Simulation summary

According to r²SCAN+U, pyroxene CaMnGe2O6 has an electron density of states mass of 0.40 m_e, an effective density of conduction states at 300 K of 6.3e+18 per cm³, a distance to the next conduction band of its spin of 1.84 eV, a hole mass of 3.7 m_e, a hole density of states mass of 5.8 m_e and an effective density of valence states at 300 K of 3.5e+20 per cm³.